First-principles data

Calculations on Li3ScTi4Co2Ni3Ge5 (space group P1) with HSE06 yield a computed direct gap E_g^dir of 1.36 eV.
Calculations on LaIrB (space group Cmce) with r²SCAN yield a net spin moment of 0.00 μB per atom.